Within r²SCAN, SnSbF₅ (space group Cc) is found to have a ΔE(VB1–VB2) of 0.37 eV. Within r²SCAN, Fe₂Pd₃Cu (space group P4/mmm) is found to have a shear modulus G of 59.1 GPa, an E of 159 GPa, a Poisson's ratio of 0.35, a calculated density of 10.1 g/cm^3, a bulk modulus −V(∂P/∂V) of 175 GPa and a universal elastic anisotropy (AU) of 0.99. Within r²SCAN, MnAuGa (space group Immm) is found to have an E_f of -0.24 eV/atom. LiMn₂F₇ (space group C2/c) was studied in HSE06, where its max abs(m) in Mn atomic spheres equals 3.28 μ_B. Within r²SCAN, Ti₃NbC₄ (space group Cmmm) is found to have a C44 of 202 GPa, a C55 of 216 GPa and a C66 of 201 GPa. MgCdPtO₄ (space group Imma) was studied in r²SCAN+SOC, where its magnitude of the valence-band spin splitting equals 0.00 meV, its linear spin-splitting coefficient for holes equals 0.00 eV Å, its conduction-band spin splitting equals 0.00 meV and its spin-splitting coefficient α for conduction electrons equals 0.00 eV Å. MnCr3O8 (space group Cmc21) was studied in r²SCAN+U, where its 3d orbital population per Mn atom (occupied states) equals 4.8, its occupied Mn 3d band centre relative to the VBM equals -4.59 eV, its 3d orbital population per Cr atom (occupied states) equals 3.9, its occupied Cr 3d band centre relative to the VBM equals -3.25 eV, its 2p orbital population per O atom (occupied states) equals 4.8 and its occupied O 2p band centre relative to the VBM equals -3.59 eV. Within r²SCAN+rVV10, K₂AuVS₄ (space group Fddd) is found to have a 3p orbital population per K atom (occupied states) of 6.0, an occupied K 3p band centre relative to the VBM of -14.10 eV, a 5d orbital population per Au atom (occupied states) of 9.4, an occupied Au 5d band centre relative to the VBM of -4.36 eV, a 3d orbital population per V atom (occupied states) of 3.8 and an occupied V 3d band centre relative to the VBM of -3.06 eV.